Computed values

Sn3Ge3P8 (space group R-3m); MACE-MPA-0 (machine-learned potential); Hill shear modulus: 16.87 GPa; Hill Young's modulus E_H: 46.77 GPa; elastic stiffness constant C11: 98.43 GPa; elastic stiffness constant C12: 56.93 GPa; elastic stiffness constant C13: 50.44 GPa; elastic stiffness constant C33: 105.3 GPa
Cu2SnS3 (space group Cc), -0.8% (100) biaxial strain; PBEsol; calculated bandgap: 0.00 eV
beta-pyrochlore CsOs2O6, at a pressure of 12 GPa; PBEsol; volume per atom: 13.4 A^3/atom
CdZrCSe (space group P3m1), with the lattice vectors of MgZrCSe; HSE06@PBE; calculated bandgap: 1.41 eV
Fe5Co4Pd (space group P4/m); LDA; electronic density of states near the Fermi level (within about 0.2 eV): 1.036 states/eV per atom; spin polarization P close to the Fermi level: -69.20 %; largest atomic spin magnetic moment: 2.604 Bohr magnetons
Ta2NbC3 (space group Ima2); MACE-MPA-0 (machine-learned potential); formation energy from the elements: -0.09 eV/atom
CoNiF4 (space group Cmmm); PBE; volume per atom: 11.7 A^3/atom
ScInN2 (space group P3m1), ε_biax = +3.6% in the (0001) plane, all other strains zero; HSE06; calculated bandgap: 2.03 eV